First-principles data

PET-OMat-S (machine-learned potential) predicts that a neutral gallium antisite on the aluminum site in ordered Ga$_{0.5}$Al$_{0.5}$N in R3m, no. 160 (relative to the pure elements, supercell of 28 atoms) has an E$_f$ of 1.84 eV. MACE-MPA-0 (machine-learned potential) predicts that a neutral hydrogen-site vacancy in MgNiH$_2$ in P4/mmm, no. 123 (+1% biaxial epitaxial strain on (001) (ordered-phase indexing), 32-atom simulation cell, elemental phases as reference) has an E$_f$ of 0.18 eV. DFT (PBE) predicts that a neutral platinum-site vacancy in a sheet of HfPtSe$_2$Te$_2$ (relative to the pure elements, supercell of 36 atoms) (remark: doubtful: it includes the strain energy of another functional's geometry) has an E$_f$ of 1.88 eV. DFT (PBEsol) predicts that a neutral germanium-site vacancy (site 4 of 6) in Sn$_5$SiGe$_6$ in P3m1, no. 156 (relative to the pure elements, supercell of 36 atoms) has an E$_f$ of 1.09 eV. DFT (PBEsol) gives a neutral sulfur-site vacancy (site 1 of 2) in 3R-MoS$_2$ in R3m, no. 160 ((0001) biaxial strain ε = +1.5%, 36-atom cell, Mo-rich limit) (remark: doubtful: it includes the strain energy of another functional's geometry) an E$_f$ of 1.74 eV. AM05 predicts that a neutral beryllium antisite on the silver site in BeAgGaS$_3$ in P$\bar{1}$, no. 2 (relative to the pure elements, supercell of 36 atoms) (remark: doubtful: it includes the strain energy of another functional's geometry) has an E$_f$ of -0.36 eV. DFT (PBE) predicts that a neutral C vacancy in SiC in I4/mmm (under +2% of biaxial strain in the (001) plane, 32-atom cell, Si-rich) (remark: doubtful: it includes the strain energy of another functional's geometry) has an E$_f$ of 1.26 eV. SevenNet-0 (machine-learned potential) gives a neutral Pb vacancy in PbSnO2 in P4mm (32-atom cell, from the pure elements) (remark: doubtful: it includes the strain energy of another functional's geometry) an E$_f$ of 1.80 eV. DFT-LDA gives a neutral gallium antisite on the indium site in In$_2$GaAlO$_6$ in P$\bar{6}$m2, no. 187 (relative to the pure elements, supercell of 30 atoms) (remark: doubtful: it includes the strain energy of another functional's geometry) an E$_f$ of -0.02 eV. r2SCAN meta-GGA predicts that a neutral silicon-site vacancy (next to 2 Co, 1 Pd, 1 Ru and 6 Si) in RuCoPd$_2$Si$_8$ in P2/m, no. 10 (relative to the pure elements, supercell of 24 atoms) (remark: doubtful: it includes the strain energy of another functional's geometry) has an E$_f$ of 1.86 eV. DFT (PBEsol) gives neutral hydrogen in an interstitial position in Cd$_2$TiSnO$_6$ in R3, no. 146 (relative to the pure elements, supercell of 40 atoms) an E$_f$ of 0.67 eV. PET-MAD-S 1.6 (machine-learned potential) gives a neutral tellurium-site vacancy in ordered HgSe$_{0.5}$Te$_{0.5}$ in R3m, no. 160 (relative to the pure elements, supercell of 28 atoms) an E$_f$ of 1.42 eV.